Computed values

When NaCePu2Se4 (space group P2/m) is calculated with r2SCAN+rVV10, the magnetization M is 0.0 Bohr magnetons per atom.

When Hf3NiPt2GaAl2 (space group Amm2) is calculated with r2SCAN meta-GGA, the bare Drude plasma energy is 3.35 eV, the minimum Drude plasma frequency over polarization directions is 0.86 eV, the position of the lowest plasmon resonance is 16.79 eV, the solar absorptivity of the opaque material is 44 %, the visible light transmission (VLT) through a 10 nm film is 19 % and the width of the photon-energy range with hyperbolic dispersion is 0.49 eV.

We ran HSE06 hybrid DFT on LaPS4 (space group I41/acd, tetragonal) and found that its theoretical band gap is 3.5 eV.

We ran r2SCAN meta-GGA on Ni2FeGa (space group Fm-3m) and found that its N_3d(EF) of Ni in states/(eV·Ni atom) is 0.91, its N_3d(EF) of Fe in states/(eV·Fe atom) is 1.24, its N_4s(EF) of Ga in states/(eV·Ga atom) is 0.048 and its N_4p(EF) of Ga in states/(eV·Ga atom) is 0.37.

We ran r2SCAN meta-GGA on Ru5AuAl6 (space group Immm, orthorhombic) and found that its closest Ru–Al contact distance is 2.53 Å and its closest Au–Al contact distance is 2.69 Å.

We ran r2SCAN meta-GGA on La3Ag2Au (space group P4/mmm, tetragonal) and found that its silver electric field gradient (Vzz) is 0.52 ×10²¹ V/m² and its quadrupole asymmetry parameter for silver is 0.00.

We ran r2SCAN meta-GGA on BaEuGa4O8 (space group Imm2) and found that its barium electric field gradient (Vzz) is -11.5 ×10²¹ V/m², its quadrupole asymmetry parameter for barium is 0.12, its Ba quadrupolar coupling magnitude is 65.5 MHz, its highest Ba NQR frequency is 32.8 MHz, its europium electric field gradient (Vzz) is -12.3 ×10²¹ V/m² and its quadrupole asymmetry parameter for europium is 0.56.

When KTlCa2F8 (space group Pmmm, orthorhombic) is calculated with r2SCAN meta-GGA, the n(K 3p) per atom summed over filled states is 6.0, the DOS-weighted average of E − E_VBM over occupied K 3p states is -8.98 eV, the n(Tl 6s) per atom summed over filled states is 0.7, the DOS-weighted average of E − E_VBM over occupied Tl 6s states is -5.35 eV, the n(Tl 6p) per atom summed over filled states is 0.5 and the DOS-weighted average of E − E_VBM over occupied Tl 6p states is -3.38 eV.